Calculated properties

When an In atom (bonded to 5 O; 3.26 Å from the defect) at interstitial H (charge -1; as H on metal; nearest metals In at 1.7 Å, Zn at 1.9 Å, Ga at 2.3 Å, Ga at 2.9 Å and In at 3.3 Å) in a-InGaZnO (In:Ga:Zn = 1:3:2) is calculated with LAK on r²SCAN geometries (remark: such values missed their lab check, which had only other elements; a learned potential made the glass; usually not the lowest form at this charge), the ¹¹⁵In NMR quadrupolar coupling parameter C_Q is 151 MHz.